DFT results

A barium-on-potassium substitution (Ba_K) (6-fold site) in Rb2K2OBr2 (space group Imm2) (dopant: Ba, 25%) was studied in PBE, where its lattice parameter a equals 5.300 Å and its b equals 5.542 Å.
Within LDA, RuCo5Al6 (space group P4/mmm) is found to have a DOS within ~0.4 eV of E_F of 0.460 states/eV per atom.
A 2D sheet of Ga2SeS (space group P3m1) (1L) was studied in HSE06@PBE (remark: doubtful), where its IP equals 6.4 eV.
Within r²SCAN, Mo substituting for Ti in TiS (space group P63/mmc) (1 in 18) is found to have a DOS within ~0.4 eV of E_F of 0.619 states/eV per atom.
Within PBE, WSn2 (0001) (space group P6_222) (slab thickness = 10.0 Å) is found to have a surface energy σ of 0.8 J/m^2.
Neutral hydrogen in an interstitial position (H_i) in Nb2AlC MAX phase (space group P6_3/mmc) (32-atom simulation cell) was studied in RPBE, where its DOS within ~0.4 eV of E_F equals 0.358 states/eV per atom.
Within PET-OMAD-S (machine-learned potential), Au2Ge2Te5 (space group P-3m1) is found to have a formation energy per atom of -0.1 eV atom⁻¹.
Within LDA, a 2D sheet of In3GaSe4 (space group P2_1/m) (1L) (remark: doubtful) is found to have an IP of 6.0 eV.